Simulation summary

r²SCAN on r²SCAN+rVV10 geometries run on amorphous SiO2 bearing 4.1 OH groups per square nanometer, C atom (in CH3; bonded to 3 H, and to Si of the surface) of reacted AlMe2(OiPr) (split into C4H10AlO (on O) and CH3 (on Si)), adsorbed at a surface density of 0.69 × 10¹⁴ per cm² (remark: one small patch, and a learned potential made the glass; the surface is metastable, as it has a lower form; other products may be lower) finished: ground-state q_Bader(C) = -0.76 e, Bader charge on C in the core-hole state, including the charge of the hole = -1.47 e, core-hole-induced increase in the adsorbate's Bader electron count (overestimates CT) = 0.22
r²SCAN on r²SCAN+rVV10 geometries run on hydroxylated monoclinic HfO2(-111) surface (2.3 terminal OH/nm², 2.3 bridging OH/nm²), C atom (in C6H17HfN2; bonded to 3 H and N; one of 2 alike) of the adsorbed product of the step O-Hf(NEtMe)3* → O-HfH(NEtMe)2* + MeN=CHMe (earlier: Hf(NEtMe)4 binds at O-H and loses NEtMe as HNEtMe), adsorbed at a surface density of 0.76 × 10¹⁴ per cm² (remark: the product may have lower forms) finished: ground-state q_Bader(C) = 0.41 e, Bader charge on C in the core-hole state, including the charge of the hole = -0.73 e, core-hole-induced increase in the adsorbate's Bader electron count (overestimates CT) = 0.18, difference between the highest and lowest initial-state C 1s shifts of like atoms = 0.08 eV
r²SCAN on r²SCAN+rVV10 geometries run on Mo(110)-(2×1) with 0.5 ML of O in threefold hollow sites, C atom (in C3H9Si; bonded to 3 H and Si; one of 3 alike) of the adsorbed product of the step SiMe3(NMe2) → SiMe3* + NMe2*, adsorbed at a surface density of 0.89 × 10¹⁴ per cm² (remark: the product may have lower forms) finished: ground-state q_Bader(C) = -0.77 e
r²SCAN on r²SCAN+rVV10 geometries run on pristine (0001) facet of α-phase Al2O3, C atom (in C4H12NSi; bonded to 3 H and Si; one of 2 alike) of reacted SiMe2(NMe2)2 (split into C4H12NSi (on Al and O) and C2H6N (on Al)), adsorbed at a surface density of 0.73 × 10¹⁴ per cm² (remark: other products may be lower) finished: ground-state q_Bader(C) = -0.73 e, Bader charge on C in the core-hole state, including the charge of the hole = -1.42 e, core-hole-induced increase in the adsorbate's Bader electron count (overestimates CT) = 0.11, difference between the highest and lowest initial-state C 1s shifts of like atoms = 0.20 eV